SrCaLa [P4/nmm] | r2SCAN | magnetization M 0.00 μ_B/atom
Ba4Zn3 [R-3m] | r2SCAN | magnetization M 0.02 μ_B/atom
V5Ir4Pt [P4/mmm] | r2SCAN | magnetization M 0.00 μ_B/atom
Sr3CuFe2O8 [Pmm2] | r2SCAN+U | magnetization M 0.00 μ_B/atom